First-principles data

[hybrid DFT (HSE06)] AgZrO(PO₄) in No. 15: calculated direct band gap = 4.70 eV, bandgap calculated with spin–orbit coupling (SOC) = 4.64 eV
[hybrid DFT (HSE06)] Li₃Mg₂BrO₆ in No. 12: calculated direct band gap = 3.55 eV, bandgap calculated with spin–orbit coupling (SOC) = 3.39 eV